Calculated properties

Within vdW-DF-cx, LaBrI2 (P21/m, #11) is found to have a directional harmonic mean hole mass ⟨1/m_h*⟩⁻¹ of 0.666 m₀.
ordered Ge0.125Si0.875 (Amm2, #38) was studied in HSE06 hybrid DFT, where its computed E_g equals 1.06 eV.
Within MACE-MPA-0 (machine-learned potential), RbCuAg2TeSe (Cm, #8) is found to have an atomic volume of 33.6 Å³ per atom.
Within r2SCAN meta-GGA, SrHOI (P63mc, #186) (at 1.5 GPa) is found to have a static dielectric constant of 6.6.